Computed values

K7TaAs4 (Pmn21), neutral K vacancy (9-fold site), 24-atom cell by HSE06 => M_tot per cell 1 Bohr magnetons, maximum spin magnetic moment on a single atom 0.178 Bohr magnetons
Hf₄Zr₂GaBi₂ (Amm2) by PET-OMAD-S (machine-learned potential) => Debye temperature derived from elastic moduli 242.4 K
Pt5PdZn4 (P4/mmm) by PET-OMat-S (machine-learned potential) => formation enthalpy -0.47 eV atom⁻¹
ScBiO₃ (001) (P2₁/c), 11.3 Å slab by MACE-MPA-0 (machine-learned potential) => specific surface energy 0.39 J m-2
AuO (P21/c), (110) surface, 7.8 Å film by HSE06 (remark: doubtful: it includes the strain energy of another functional's geometry) => specific surface energy 1.13 J m-2
WMoSi2 (P4mm), Ta substituting for Mo, 1 in 8 by PBEsol => near-Fermi-level density of states (DOS, window half-width ≈ 0.4 eV) 0.321 states/eV per atom
NiTa₂S₆, neutral S vacancy (next to 1 Ni and 2 Ta) in a sheet, 27-site supercell by SOGGA => near-Fermi-level density of states (DOS, window half-width ≈ 0.4 eV) 0.273 states/eV per atom
VMo4 (C2/m), (001) surface, 10.7 Å film by r2SCAN+SOC => electron work function 3.87 eV
In2Ga3N5 (Imm2), neutral Ga-on-In antisite, 30-atom cell, from the pure elements by HSE06 => defect formation enthalpy ΔHf -1.19 eV
Ba₄PBiO (I4mm), neutral P vacancy, 35-site supercell by DD-RSH-CAM => M_tot per cell 1 Bohr magnetons, maximum spin magnetic moment on a single atom 0.014 Bohr magnetons
ZrTaCo₂Ni₂ (Imm2) by LDA (remark: doubtful: it includes the strain energy of another functional's geometry) => ZrTaCo₄–ZrTaNi₄ mixing energy (F4̄3m endmembers as reference) -3.884 meV/atom
Cu₂ZnSiSe₃Te (Cm), neutral Cu antisite on the Te site, 32-site supercell by r2SCAN => theoretical E_gap (HOMO-LUMO) 0.000 eV